Calculated properties

Calculations on a substitutional copper impurity at the silicon site in 3C-SiC (-1 charge state with 2 unpaired e⁻, excluding scattering by free carriers) with r2SCAN + T-matrix and Boltzmann transport (remark: this method missed its lab check on dopants that give free carriers; the defect's scattering is probably a little low; leaves out scattering by the defect's spin or reorientation; may not be converged in the phonon mesh; rough, as its electronic state depends on the k-points; sensitive to a small gap between the defect's levels) yield a κ_L at 300 K with 1 × 10¹⁷ defects/cm³ of 497 W/mK, a phonon heat conductivity for 1 × 10¹⁸ defects per cubic centimetre at 300 K of 454 W/mK, a κ_ph (T = 300 K, n_def = 1 × 10¹⁹ cm⁻³) of 319 W/mK and a κ_latt(300 K) at a defect concentration of 1×10²⁰ cm⁻³ of 138 W/mK.